Simulation summary

| compound | space group | system | functional | remark | result | experiment |
|---|---|---|---|---|---|---|
| Ga2La4O(001) surface | I4/mmm, no. 139 | - | r2SCAN | - | specific surface energy 0.70 J m⁻² | - |
| SnAu2ZnTe4 | I-42m, no. 121 | face: (0 0 1) | r2SCAN+rVV10 | - | area fraction of {001} facets in the Wulff shape 38 % | - |
| TiMg2O2N | I4/mmm, no. 139 | - | r2SCAN+rVV10 | - | ρ_calc 4.21 g cm⁻³; formation energy with respect to competing phases 144 meV/atom; atomization energy per atom 5.73 eV/atom; electronic DOS g(E_F) 0.19 per eV per atom | - |
| Ga9Ta6Ti24CsC18O6 | P-62m, no. 189 | - | r2SCAN | - | ρ_calc 6.48 g cm⁻³; formation energy with respect to competing phases 45 meV/atom; atomization energy per atom 6.52 eV/atom; electronic DOS g(E_F) 0.28 per eV per atom | - |
| BiBaCsTeO6 | P4/nmm, no. 129 | - | r2SCAN | - | ρ_calc 7.22 g cm⁻³; atomization energy per atom 4.23 eV/atom | - |
| PtNi5Mg3 | P6_322, no. 182 | - | r2SCAN | - | heat of formation -0.28 eV/atom | - |
| CdSnF6 | R-3 | - | r2SCAN+rVV10 | - | bulk modulus K 30 GPa | - |
| tetragonal calcium titanium trioxide | - | - | r2SCANh | - | theoretical band-gap energy 3.59 eV | CaTiO3 (Pnma): band gap 3.4 eV (ceramic, approximate) |
| TaZrN3 | Pnma, no. 62 | - | HSE06 | - | atomic volume 10.6 Å³ per atom | - |
| GeSi7C8 | P63mc | (10-11) surface | r2SCAN | may be polar | specific surface energy 3.24 J m⁻² | - |
| In3Pt2RuLa3 | P-6, no. 174 | - | r2SCAN | - | ρ_calc 9.77 g cm⁻³; formation energy with respect to competing phases 34 meV/atom; atomization energy per atom 4.94 eV/atom; electronic DOS g(E_F) 0.66 per eV per atom | - |
| TcRe3V12 | Cmmm, no. 65 | - | r2SCAN | - | heat of formation -0.31 eV/atom | - |
| ZnBaSe2 | Pnma, no. 62 | - | r2SCAN+rVV10 | - | donor level depth E_C − E_D (hydrogenic model) 22.79 meV; effective Bohr radius of a hydrogenic donor 23.0 angstrom; ε_static (point-charge screening) 13.7 | - |
| Sr2LiSiB3O9 | P6_3/m, no. 176 | - | r2SCAN | - | atomic volume 9.4 Å³ per atom | - |
| NdNaO2 | I4_1/amd, no. 141 | - | HSE06 | 4f levels left out | theoretical band-gap energy 4.93 eV | - |
| Ba8LaZn3Ta6O27 | P-31m | - | r2SCAN | - | bulk modulus K 156 GPa | - |